Calculated properties

- ThSi2-type YSi2, As_Si defect, 1 of 20 replaced: HISS DOS near E_F (about ±0.4 eV) 0.335 states/eV per atom
- InAlPSb (P3m1), (11-20) surface, 4.2 Å film: PBEsol EA 3.74 eV
- orthorhombic ZrTa3C4 (Pmmm), neutral V_Ta defect (site 1 of 2), 32-atom supercell, referenced to the pure elements: N12 (remark: doubtful: it includes the strain energy of another functional's geometry) formation enthalpy 5.69 eV
- trigonal SrRu2O6 (P-31m), C_O defect, doped with 16.7% carbon: PBEsol (remark: doubtful) net spin magnetisation per cell 0.305 μB, maximum site-projected spin moment 0.074 μB
- rhombohedral La4Zr3O12 (R-3), neutral La_Zr defect (site 2 of 2), 38-atom supercell, referenced to the pure elements: r2SCAN formation enthalpy 3.99 eV
- Ba2IrO4 (P4/mmm), neutral Ba vacancy, 28-atom cell, from the pure elements: r2SCAN (remark: not the ground state; doubtful) formation enthalpy 6.56 eV
- Ti3Sn (Pm-3m), Ga substituting for Sn, 1 in 8: r2SCAN a 4.137 Å, average distance from the impurity site to the 12 nearest atoms 2.864 Å, relative change in volume per atom -1.281 %
- double perovskite Sr2CaMoO6, Ag_Ca defect, 1 of 4 replaced: r2SCAN a 5.763 Å, unit-cell edge length b 5.884 Å, cell parameter along the c axis 9.929 Å, average distance from the impurity site to the 6 nearest atoms 2.282 Å, relative change in volume per atom -0.427 %
- orthorhombic LiCaBi (1 0 0) surface (Pnma), 11.5 Å slab: r2SCAN EA 2.71 eV
- Sr3TaGa2O9 (P-3m1), neutral Sr vacancy (site 1 of 2), 30-atom cell, from the pure elements: r2SCAN formation enthalpy 10.05 eV
- LaYO3 (P6/mmm), (10-11) surface, 16.2 Å film: r2SCAN EA 1.58 eV
- cubic PdAuIn2 (1 1 0) surface (Fm-3m), 9.4 Å slab: HSE06 (remark: doubtful: it includes the strain energy of another functional's geometry) surface energy per unit area 0.58 J/m2
- monoclinic TaAu5 (1 0 0) surface (C2/m), 11.9 Å slab: PBEsol surface energy per unit area 1.13 J/m2
- tetragonal InAl4N5 (1 0 0) surface (I-4), 14.2 Å slab: MGGAC ionization potential (IP) 6.17 eV
- cubic InN, Se_N defect, 1 of 16 replaced: PET-OMat-S (machine-learned potential) ΔE_sub -0.21 eV
- Cu3Au-type SnNi3: PET-OMat-S (machine-learned potential) G_H 74.62 GPa, polycrystalline Young's modulus (Hill) 194.2 GPa, elastic stiffness constant C11 234.9 GPa, elastic stiffness constant C12 126.4 GPa, elastic stiffness constant C44 92.37 GPa, Poisson's ratio (Voigt–Reuss–Hill average) 0.301
- RbMnVBr6 (P312), (11-20) surface, 10.0 Å film: PBEsol magnetic moment 0.78 Bohr magnetons per atom
- tetragonal AgPd5InSb (I4mm): PBEsol (remark: doubtful: the cell and its end members may not have kept one structure) ΔH_mix relative to Ag6InSb (I4/mmm) and Pd6InSb (I4/mmm) -47.50 meV per atom
- CsRbHgSn (Amm2), neutral Cs-on-Rb antisite, 32-atom cell: HISS calculated largest spacing between adjacent energy levels near the Fermi level 0.644 eV, calculated energy gap between occupied and unoccupied states 0.644 eV
- CrIr3 (Pmmn), (001) surface, 9.3 Å film: TM DOS near E_F (about ±0.2 eV) 1.363 states/eV per atom
- orthorhombic Si2GeSn (0 1 0) surface (Fmm2), hydrogen-terminated film, 14.5 Å thick: LDA EA 3.97 eV
- YPSe4 (P-1), sheet, 2 layers: rVV10 ionization potential (IP) 5.90 eV
- monoclinic Sb2Se3 (P21/m): HSE06 shortest nearest-neighbor distance 2.581 Å
- tetragonal Y2AuZn (P4/mmm), neutral Au_Zn defect, supercell of 32 atoms: r2SCAN average displacement of first-nearest-neighbor atoms away from the defect site -0.003 Å, maximum atomic displacement in the host lattice 0.082 Å
- orthorhombic CaTiO3 (Pnma), Y_Ca defect, 1 of 8 replaced: r2SCAN a 5.467 Å, unit-cell edge length b 7.629 Å, cell parameter along the c axis 5.355 Å, average distance from the impurity site to the 8 nearest atoms 2.429 Å, relative change in volume per atom 0.240 %
- YHf4Ru5 (P4/mmm): PET-MAD-S 1.6 (machine-learned potential) E_f -0.79 eV/atom
- triclinic LiC2HO2 (0 1 0) surface (P-1), 9.4 Å slab: r2SCAN EA 3.19 eV
- HfPd2Au (P4/mmm), (110) surface, 4.8 Å film: HSE06 (remark: doubtful: it includes the strain energy of another functional's geometry) surface energy per unit area 1.33 J/m2
- orthorhombic CoNiSi (Pnma): HSE06 E_f -0.27 eV/atom
- hexagonal Ti4AlSiC2 (P-6m2), neutral V_Ti defect (site 1 of 2), supercell of 32 atoms: r2SCAN average displacement of first-nearest-neighbor atoms away from the defect site 0.078 Å, maximum atomic displacement in the host lattice 0.153 Å
- Rb2CaBr4 (C2/m), Se substituting for Br (next to 2 Ca), 1 in 20: HSE06 a 14.38 Å, unit-cell edge length b 4.411 Å, cell parameter along the c axis 9.212 Å, average distance from the impurity site to the 2 nearest atoms 2.958 Å, relative change in volume per atom 0.508 %
- orthorhombic Ru2PdNi3GeSi2 (Amm2): r2SCAN mean bond length at the Ru site for 11-fold coordination 2.676 Å